crystal & symmetry & case & method & largest moment of an atom by r2SCAN+U+V [μB] \\
\hline
Mn2SnSeS3 & No. 38 & element: Mn & r²SCAN+U+V (U and V by linear response) & 4.51 \\
KMn2AsSe & No. 107 & element: Mn & r²SCAN+U+V (U and V by linear response) & 4.38 \\